We ran PBEsol on HSE06 geometries on the boron–boron complex (B_N–B_N) in h-BN (P6_3/mmc) (at the measured lattice, charge +1, spin 1/2, about Cs symmetry, nucleus: B with 1 N at 1.33 Å and 2 B at 1.56 to 1.57 Å, 1.56 Å from the atom with the most spin) and found that its isotropic component of the boron-11 hyperfine interaction is -6.47 MHz, its ¹¹B anisotropic hyperfine constant b (A∥ = a + 2b) is 4.59 MHz, its boron-11 quadrupole coupling constant (QCC) is -3.70 MHz and its site spin magnetisation (Voronoi-cell integration) is 0.098 electrons. We ran r2SCAN on HSE06 geometries on B on Si's site next to Mg on Si's site in 4H-SiC (P63mc) (4H polytype, charge -1, spin 1, on the quasi-cubic site of Si and the quasi-cubic site of Si, about C1 symmetry, nucleus: B with 4 C at 1.67 to 1.78 Å, part of the defect, 1.67 Å from the atom with the most spin) (remark: the ground state is unsure; in a test radical the isotropic part was over 25% off the all-electron value) and found that its isotropic component of the boron-11 hyperfine interaction is -11.8 MHz and its ¹¹B anisotropic hyperfine constant b (A∥ = a + 2b) is 0.89 MHz.